First-principles data

- amorphous Si2N2O surface with 1.7 NH2/nm², 3.4 OH/nm² and 3.4 NH/nm², etch step (*O)Si(OH)3 + H2O(g) → *OH + Si(OH)4(g) (H2O breaking the last Si-O back bond, with a neighbouring group of the surface as the proton's relay; once the site has reacted with 2 H2O), at the Si that starts bonded to O at 1.62, O at 1.63, O at 1.63 and O at 1.68 Å, whose 1.68 Å bond breaks, 1.18 nm² cell: HSE06-D3(BJ)//r²SCAN+rVV10 (remark: not checked against measurements; one patch of a glass that a learned potential made; one site of one small amorphous model; the surface is metastable, as it has a lower form) reactant adsorption energy (negative if bound) -0.67 eV
- dimerized silicon (100)-(2×1) with one Si–H bond per dimer atom, reaction Si-H* + Ti(OMe)4 → Si-Ti(OMe)3* + MeOH (ligand exchange on a hydrogen-ended surface), 1.18 nm² cell: HSE06-D3(BJ)//r²SCAN+rVV10 with a ωB97M-V cluster correction (remark: not checked against measurements) reactant adsorption energy (negative if bound) -0.62 eV, final-state energy with the by-product desorbed, referenced to the isolated reactants 0.48 eV, E(adsorbed products before desorption) − E(separated reactants) -0.14 eV, energy change on desorption of the product molecule (adsorbed → gas) 0.62 eV
- (0001) surface of α-Al2O3, hydroxylated with 15.3 bridging OH per nm², reaction O-H* + SiHMe3 → O-SiMe3* + H2 (first ligand exchange), 1.37 nm² cell: RPBE//r²SCAN+rVV10 (remark: not checked against measurements) reactant adsorption energy (negative if bound) 0.25 eV, final-state energy with the by-product desorbed, referenced to the isolated reactants 1.45 eV, reaction energy from separated reactants to separated products at the most favorable site found 0.20 eV, E(adsorbed products before desorption) − E(separated reactants) 1.48 eV, energy change on desorption of the product molecule (adsorbed → gas) -0.03 eV
- α-cristobalite SiO2 cut along the (101) plane and hydroxylated to 4.9 Q³ Si–OH groups per nm², etch step (*O)SiF3 + HCOOH(g) → *OH + SiF3(OCHO)(g) (HCOOH breaking the last Si-O back bond; once the site has reacted with 2 HF), 1.63 nm² cell: r²SCAN+rVV10 (remark: not checked against measurements) reactant adsorption energy (negative if bound) -0.78 eV, ΣE(isolated products) − ΣE(isolated reactants) 0.54 eV, reaction energy from separated reactants to separated products at the most favorable site found 0.45 eV, ΔE_rxn from isolated reactants to adsorbed products (before desorption) -0.18 eV, energy required to desorb the volatile reaction product 0.72 eV
- Ge(111) whose top-layer Ge atoms each carry one H, etch step (*Ge)3Ge(CH3) + HCl(g) → (*Ge)2GeCl(CH3) + *GeH (HCl breaking the Ge-Ge back bond), 1.25 nm² cell: r²SCAN+rVV10 (remark: not checked against measurements) adsorption energy before reaction (negative if bound) -0.15 eV, ΔE from the separated reactants to the product 0.44 eV
- bare (110) face of InP, reaction In(CH3)3(g) → In(CH3)2* + CH3* (dissociative adsorption; In(CH3)2 goes to the P atom and CH3 to the In atom) at two top atoms that face each other across a trough (bare In and bare P), 1.47 nm² cell: RPBE//r²SCAN+rVV10 (remark: not checked against measurements) reactant adsorption energy (negative if bound) -0.09 eV, ΔE_rxn (separated reactants → product) -0.20 eV
- 3C-SiC(001)-2×1, otherwise covered with H, reaction GeH4(g) → GeH3* + H* (dissociative adsorption) at the two atoms of one dimer (bare Si and bare Si), 1.52 nm² cell: RPBE//r²SCAN+rVV10 (remark: not checked against measurements) adsorption energy before reaction (negative if bound) 0.04 eV, ΔE_rxn from the separated reactants to the product -2.37 eV
- amorphous Si3N4 with surface concentrations [F] = 4.3 nm⁻² and [NH] = 4.3 nm⁻², etch step (*N)SiF3 + CHF3(g) → *N(CHF2) + SiF4(g) (CHF3 breaking the last Si-N back bond; once the site has reacted with 2 HF), at the Si that starts bonded to F at 1.57, F at 1.58, F at 1.58 and N at 1.67 Å, whose 1.67 Å bond breaks, 1.16 nm² cell: rev-vdW-DF2//r²SCAN+rVV10 (remark: not checked against measurements; one patch of a glass that a learned potential made; one site of one small amorphous model; the surface is metastable, as it has a lower form) reactant adsorption energy (negative if bound) -0.37 eV
- fluorinated (-111)-oriented slab of monoclinic HfO2 with 18.3 × 10¹⁴ fluorine atoms per cm², ligand transfer F* + CF3COOH → CF3COO* + HF, which hands CF3COO to a top Hf atom (originally bonded to 5 F and 3 O), 1.31 nm² cell: RPBE//r²SCAN+rVV10 (remark: not checked against measurements; the starting site has a lower form; the surface is metastable, as it has a lower form) adsorption energy before reaction (negative if bound) -0.01 eV
- GaAs (111)B (clean, 2x2 reconstruction), reaction Ga(C2H5)3(g) → Ga(C2H5)2* + C2H5* (dissociative adsorption) at two atoms of one trimer (bare As and bare As), 1.66 nm² cell: HSE06-D3(BJ)//r²SCAN+rVV10 (remark: not checked against measurements) adsorption energy before reaction (negative if bound) -1.02 eV, energy of reaction from isolated reactants to product, at the best site identified -1.63 eV
- clean wurtzite ZnO(10-10) surface, etch step SOCl2(g) → Cl (on 2 Zn) + SOCl (on 1 O and 1 Zn), with the surface's Zn-O formed, and Zn-O parted (SOCl2 breaking its S-Cl bond), 1.34 nm² cell: RPBE//r²SCAN+rVV10 (remark: not checked against measurements) reactant adsorption energy (negative if bound) 0.14 eV
- adsorbate-free Ni(111), reaction H2 → H* + H* (dissociative adsorption), 0.83 nm² cell: rev-vdW-DF2//r²SCAN+rVV10 (remark: not checked against measurements) adsorption energy before reaction (negative if bound) -0.24 eV, ΔE_rxn from the separated reactants to the product -1.06 eV